## orthorhombic InTeS(010) (Cmcm), 13.8 Å film
HSE06 results
electronic density of states near the Fermi level (within about 0.2 eV): 0.427 states/eV per atom

## monoclinic MgSc$_{5}$Se$_{6}$(010) (C2/m), 5.7 Å film
PET-OMat-S (machine-learned potential) results
surface energy σ: 0.81 J/m^2